DFT results

According to r2SCAN, the (010) facet of V5Si [No. 65] (VSi termination above V and, on the other side, V termination above V and V) has a surface energy averaged over both terminations of 2.26 J m⁻² and a mean surface stress (f_xx + f_yy)/2 (tension positive) of 2.1 N/m.
At the r2SCAN level, the (001) facet of VAu5 [No. 65] (VAu2 termination above 3 Au and, on the other side, 3 Au termination above VAu2) shows a surface energy averaged over both terminations of 1.21 J m⁻² and a mean surface stress (f_xx + f_yy)/2 (tension positive) of 2.2 N/m.